Computed values

Compound	Symmetry	Case	Theory	Lowest zone-center optical phonon frequency (negative if imaginary) [cm⁻¹]
ZrSSe	-	sheet	GGA-PBEsol	116.2
CdZnSe2	R3m	-	PBEsol+D3	35.95